Computed values

r2SCAN+rVV10 with HSE06 band edges run on Pna2₁ ZnSiN₂(100)/Imma SiB₃(110) interface finished: valence-band edge of ZnSiN₂ above that of SiB₃ = -1.55 eV, conduction-band edge of ZnSiN₂ above that of SiB₃ = 1.15 eV
r2SCAN+rVV10 run on P-6m2 NbN(10-10) on I-42d CdSnP2(100) finished: smallest cross-interface atomic separation = 1.73 Å, interface dipole = 0.705 eV
r2SCAN run on CuBC4N4 (P-43m), (110) surface finished: valence band maximum below the vacuum level = 7.3 eV
r2SCAN+rVV10 run on Fm-3m Ir(111) on R-3c GaBO3(10-14) finished: smallest cross-interface atomic separation = 2.12 Å, interface dipole = 0.164 eV
r2SCAN+rVV10 run on P63/mmc TlInS2(0001) on P63mc ZnO(0001)A finished: work of separation per unit area = 0.595 J m-2, smallest cross-interface atomic separation = 2.58 Å, interface dipole = 0.577 eV
r2SCAN+rVV10 run on I4₁md TaAs(001) with an I4/mmm TaNi₂(001) overlayer finished: smallest cross-interface atomic separation = 2.34 Å, contact potential across the interface = 0.937 eV
r2SCAN run on AgAu in contact with a-SiO₂ (remark: a learned potential made the glass) finished: effective work function of the metal on the dielectric = 4.25 eV, work function of the separated electrode = 4.31 eV, unrelaxed work of separation = 0.219 J m-2
r2SCAN+rVV10 with HSE06 band edges run on HfSe2 on Mo0.25W0.75Te2 (remark: unreliable, as it has next to no gap) finished: conduction-band edge of HfSe₂ above that of Mo₀.₂₅W₀.₇₅Te₂ = -1.05 eV
r2SCAN+rVV10 run on I4₁/amd LuVO₄(100) with a P3̄m1 CaMg₂N₂(0001) overlayer finished: work of separation per unit area = 0.843 J m-2, smallest cross-interface atomic separation = 1.97 Å, interface dipole = -1.37 eV
r2SCAN+rVV10 run on Fm3̄m Li₂S(111) with a P6₁ In₂Se₃(101̄0) overlayer finished: work of separation per unit area = 0.386 J m-2, smallest cross-interface atomic separation = 2.51 Å, interface dipole = 2.00 eV
r2SCAN+rVV10 run on P4₂/mnm TiO₂(100) with a Fm3̄m K₂O(111) overlayer, lattice match 2 finished: work of separation per unit area = 0.552 J m-2, smallest cross-interface atomic separation = 2.62 Å, interface dipole = -3.34 eV
r2SCAN+rVV10 run on P2/c InTaO₄(110) with a Fm3̄m Pt(111) overlayer (remark: this method failed a lab check: work of separation) finished: work of separation per unit area = 1.40 J m-2
r2SCAN+rVV10 run on F-43m BP(110) on Imma Zn2SnO4(100) [spinel (110)] finished: work of separation per unit area = 1.81 J m-2, smallest cross-interface atomic separation = 1.54 Å, interface dipole = 0.0126 eV
r2SCAN+rVV10 run on R3c LiTaO₃(112̄0) with a Pnma CaTiO₃(100) overlayer finished: work of separation per unit area = 2.70 J m-2, smallest cross-interface atomic separation = 2.02 Å, interface dipole = -1.27 eV
r2SCAN+rVV10 run on P3̄m1 CaCd₂P₂(0001) with a Pnma PtSi(101) overlayer finished: smallest cross-interface atomic separation = 2.58 Å, interface dipole = 1.26 eV
HSE06+SOC run on junction between GaSb and In₀.₃₁₂₅Al₀.₂₅Ga₀.₄₃₇₅As₀.₃₁₂₅Sb₀.₆₈₇₅, coherently strained to (001)-oriented AlAs₀.₂₅Sb₀.₇₅ finished: conduction-band edge of In₀.₃₁₂₅Al₀.₂₅Ga₀.₄₃₇₅As₀.₃₁₂₅Sb₀.₆₈₇₅ above that of GaSb = -0.157 eV, valence-band edge of GaSb above that of In₀.₃₁₂₅Al₀.₂₅Ga₀.₄₃₇₅As₀.₃₁₂₅Sb₀.₆₈₇₅ = 0.227 eV, calculated bandgap of GaSb = 0.650 eV, calculated bandgap of In₀.₃₁₂₅Al₀.₂₅Ga₀.₄₃₇₅As₀.₃₁₂₅Sb₀.₆₈₇₅ = 0.720 eV
r2SCAN+rVV10 run on monolayer PtS2 on Ag(110) finished: unrelaxed work of separation W_sep = 0.903 J m-2, interfacial separation d_int = 2.32 Å, work function Φ of the contact = 4.14 eV, sheet-induced vacuum level shift = 0.869 eV
r2SCAN+rVV10 with HSE06 band edges run on I4̄2m Cu₂CdSnS₄(001)/Cmcm La₃TaO₇(100) interface finished: valence-band edge of Cu₂CdSnS₄ above that of La₃TaO₇ = 1.81 eV, conduction-band edge of Cu₂CdSnS₄ above that of La₃TaO₇ = -2.05 eV
a dielectric-dependent hybrid+SOC run on junction between LaAlₓLu₁₋ₓO₃ (x = 0.75) and Sr₀.₅Pb₀.₅Sn₀.₇₅Ge₀.₂₅O₃, coherently strained to (001)-oriented SrTiO₃ finished: valence-band edge of LaAl₀.₇₅Lu₀.₂₅O₃ above that of Sr₀.₅Pb₀.₅Sn₀.₇₅Ge₀.₂₅O₃ = -0.244 eV, calculated bandgap of LaAl₀.₇₅Lu₀.₂₅O₃ = 6.04 eV, calculated bandgap of Sr₀.₅Pb₀.₅Sn₀.₇₅Ge₀.₂₅O₃ = 2.94 eV
r2SCAN+rVV10 run on Pa3̄ ZnSe₂(110) with a Pm3̄m VIr₃(110) overlayer (remark: this method failed a lab check: work of separation) finished: work of separation per unit area = 2.94 J m-2
r2SCAN+rVV10 run on ZnO(101̄0)/TiN(001) interface finished: equilibrium interface separation d_eq = 2.12 Å
r2SCAN+rVV10 with HSE06 band edges run on Fm-3m BaF2(110) on I-42d CuGaS2(110) finished: valence-band edge of BaF₂ above that of CuGaS₂ = -4.03 eV, conduction-band edge of BaF₂ above that of CuGaS₂ = 2.62 eV
r2SCAN run on Sb/Ge(111) metal-semiconductor junction finished: specific interfacial energy = 0.353 J m-2
r2SCAN+rVV10 run on 2D heterostructure CaFI/HfS₂ finished: E_b = 11.3 meV/Å^2, interface spacing = 3.57 Å, interface dipole = -0.0873 eV
r2SCAN+rVV10 with HSE06 band edges run on P6₃mc BeO(101̄0)/P4/nmm PbBrF(001) interface finished: valence-band edge of BeO above that of PbBrF = -0.834 eV, conduction-band edge of BeO above that of PbBrF = 5.50 eV
r2SCAN+rVV10 run on F4̄3m InAs(110) with an Im3̄m Ir₃Ge₇(110) overlayer (remark: this method failed a lab check: work of separation) finished: work of separation per unit area = 1.45 J m-2
r2SCAN+rVV10 run on Pmmn RuB₂(100) with a P6₃/mmc Ho(0001) overlayer finished: work of separation per unit area = 4.37 J m-2, smallest cross-interface atomic separation = 2.52 Å, contact potential across the interface = -1.69 eV
r2SCAN run on silver containing dissolved copper at 550 kelvin finished: ΔG_seg at grain boundaries = -0.180 eV, E_seg at the most stable site = -0.310 eV, solute misfit volume = -5.38 Å3
r2SCAN+rVV10 with HSE06 band edges run on I-42d CuAlSe2(110) on P-4m2 Si3Ge(112) [diamond structure (110)] finished: valence-band edge of CuAlSe₂ above that of Si₃Ge = -1.02 eV, conduction-band edge of CuAlSe₂ above that of Si₃Ge = 0.464 eV
r2SCAN+rVV10 run on F4̄3m CuBr(110) with a P6/mmm TaB₂(0001) overlayer (remark: this method failed a lab check: work of separation) finished: work of separation per unit area = 2.34 J m-2
r2SCAN with HSE06 band edges run on NiTi in contact with a-SiO₂ (remark: a learned potential made the glass; doubtful) finished: p-type Schottky barrier height = 5.37 eV
r2SCAN+rVV10 run on P6₃/mmc AuSn(101̄1) with a P6₃/mmc AlTi₄N₃(0001) overlayer, lattice match 3 finished: work of separation per unit area = 3.38 J m-2, smallest cross-interface atomic separation = 2.60 Å, contact potential across the interface = 0.232 eV